First-principles data

RPBE ΔSCF on r2SCAN+rVV10 geometries gives a B atom (bonded to 4 H, and to 3 Ru of the surface) of intact adsorbed BH3 on (0001) surface of ruthenium with every fcc hollow occupied by one hydrogen atom (surface coverage 0.99 nm⁻²) (remark: not checked against measurements; a bond of the surface opens) a core-level B 1s binding-energy shift (relative to B bonded to 3 H in gaseous BH3, after adding the adsorbate-free surface's work function) of -3.90 eV.

ωB97M-V/SMD//B3LYP-D4 gives the Sn(OH)3-OGa(OH)2(H2O) cluster (model of an In-, Ga-, Zn- or Sn-based oxide such as IGZO or ITO) undergoing Sn-O bond cleavage by H3PO4 in aqueous solution (3 additional explicit water molecules, 1 M etchant, pathway in which the metal first binds the incoming group) (remark: this method missed its lab check; a lower path may exist; the metal has fewer neighbors than in many solids, so may react far more easily than its film; the metal may hold too few waters; ωB97M-V's barriers on metals are below measured ones; forms with a further bridge, which can be much lower, were left out) a Gibbs energy barrier at 25 °C (largest rise from the reactants or any minimum reached first) of 68.2 kJ/mol and a log10 of the Eyring rate per bond in s⁻¹ (25 °C, 1 mol/L of etchant) of 0.8.